Compound & Symmetry & Functional & Result \\
\hline
Cs$_{3}$Sc$_{2}$As$_{3}$ & P2$_{1}$/m & r2SCAN+rVV10 shifted to the HSE06 gap & long-wavelength limit of the optical refractive index n$_{∞}$ 2.48; optical permittivity ε$_{opt}$ 6.14; refractive index at 589 nm 3.09; Δn (long-wavelength limit) 0.166; optical anisotropy Δn (589 nm) 0.436; threshold energy for direct absorption of 1 per micrometer 1.96 eV \\
YZn3Al & I4mm & r2SCAN & formation energy -0.39 eV atom⁻¹ \\
RbKRhF$_{6}$ & P3m1 & r2SCAN & net magnetization 0.00 μB per atom \\
La2Pt3In5 & Cmc21 & r2SCAN & calculated band gap including spin-orbit coupling 0.00 eV \\
CuAu$_{3}$Zn$_{2}$ & Cmmm & r2SCAN & closest Cu–Au contact distance 2.68 angstrom; closest Au–Zn contact distance 2.69 angstrom \\
MgIr$_{3}$In$_{2}$ & P4/mmm & r2SCAN & atomic volume 16.1 Å³/atom \\
LaYIr2Ga2 & P-3m1 & r2SCAN & average interband contribution to Im(ε) in the 800–2500 nm range 31 \\
C$_{10}$H$_{16}$N$_{2}$O$_{8}$ & P$\bar{1}$ & r2SCAN+rVV10 & calculated band-gap energy 3.26 eV \\
NiAuAl$_{2}$ & P4/mmm & r2SCAN & real relative permittivity (n² − k²) at 633 nm -9.0; imaginary part of the dielectric constant at a wavelength of 633 nm 23 \\
MgNi$_{2}$O$_{4}$ & Cm & r2SCAN+U & net magnetization 0.00 μB per atom \\
NaLiGe2Br6 & C2/c & r2SCAN+rVV10 & zz component of the Na electric-field-gradient tensor in its principal axis system -0.28 ×10²¹ V/m²; electric field gradient asymmetry η at the sodium nucleus 0.08; magnitude of C$_{Q}$(Na) 0.709 MHz; frequency of the uppermost Na NQR line 0.355 MHz; zz component of the Li electric-field-gradient tensor in its principal axis system 0.052 ×10²¹ V/m²; electric field gradient asymmetry η at the lithium nucleus 0.70 \\
Pb$_{3}$(SeO$_{3}$)$_{2}$Cl$_{2}$ & C2/c & r2SCAN & 6s orbital population per Pb atom (occupied states) 1.9; barycentre of the filled part of the Pb 6s band referenced to the valence band edge E$_{v}$ -5.53 eV; 6p orbital population per Pb atom (occupied states) 0.9; barycentre of the filled part of the Pb 6p band referenced to the valence band edge E$_{v}$ -3.06 eV; 4p orbital population per Se atom (occupied states) 2.1; barycentre of the filled part of the Se 4p band referenced to the valence band edge E$_{v}$ -4.87 eV \\
V$_{4}$Mo$_{3}$Pd & P4/mmm & r2SCAN & unscreened intraband plasma energy 3.78 eV; minimum unscreened ħω_p over polarizations 3.63 eV; ħω of the lowest plasmon 10.84 eV; plasmonic figure of merit −ε′/ε″ at 633 nm 0.32; total solar absorptance of an opaque surface 31 %; daylight transmission at 10 nm thickness 13 % \\
SrBe$_{13}$ & Fm$\bar{3}$c & r2SCAN & reflectivity (450 nm) 47 %; reflectivity (550 nm) 55 %; reflectivity (633 nm) 54 %; reflectivity (650 nm) 54 % \\
Sc$_{4}$SiSe$_{2}$ & Cmcm & r2SCAN & mean Bader basin volume V$_{Bader}$ of Sc 13.4 Å3; mean Bader basin volume V$_{Bader}$ of Si 35.2 Å3; mean Bader basin volume V$_{Bader}$ of Se 29.3 Å3 \\
NaTl$_{2}$InI$_{4}$ & P2/m & r2SCAN+rVV10 & effective mass of electrons in the [101] direction 0.24 m0; electron effective mass along b 0.27 m0; effective mass of electrons in the [10$\bar{1}$] direction 0.58 m0 \\
Zr3Tc2Au & P4/mmm & r2SCAN & lightness (L*) 77; colour parameter a* 0.00; color parameter b* -3; C* 3 \\
Tl$_{4}$GaBr$_{5}$ & I4/mmm & r2SCAN+rVV10 shifted to the HSE06 gap & refractive index at 589 nm (E ⊥ c) 2.40; refractive index along the c axis at 589 nm 2.42 \\
Ca$_{2}$NiTeO$_{6}$ & P2$_{1}$/c & r2SCAN+U & closest Te–O contact distance 1.93 angstrom; closest Ni–O contact distance 2.07 angstrom; closest Ca–O contact distance 2.32 angstrom \\
BaHTe & R3m & r2SCAN + spin-orbit coupling & spin splitting of the valence band 0.00 meV; conduction-band spin splitting 0.00 meV; linear spin-splitting coefficient of the conduction band 0.13 eV Å \\
RbAgSO4 & P31c & r2SCAN & m$_{e}$* (∥ ab) 0.54 m0; electron effective mass along the c axis 0.70 m0 \\
C13H17ClN2O & P-1 & r2SCAN+rVV10 & zz component of the O electric-field-gradient tensor in its principal axis system 17.0 ×10²¹ V/m²; electric field gradient asymmetry η at the oxygen nucleus 0.87; magnitude of C$_{Q}$(O) 10.5 MHz; frequency of the uppermost O NQR line 2.85 MHz; zz component of the Cl electric-field-gradient tensor in its principal axis system 3.61 ×10²¹ V/m²; electric field gradient asymmetry η at the chlorine nucleus 0.36 \\
VMnGa & P6$_{3}$/mmc & r2SCAN & atomic volume 14.2 Å³/atom \\
K2LuO8RbV2 & P-3m1 & r2SCAN & elastic stiffness constant C$_{11}$ 127 GPa; elastic stiffness constant C$_{12}$ 35.3 GPa; elastic stiffness constant C$_{13}$ 22.3 GPa; elastic stiffness constant C$_{33}$ 82.3 GPa; elastic stiffness constant C$_{44}$ 23.0 GPa; elastic stiffness constant C$_{14}$ -7.0 GPa \\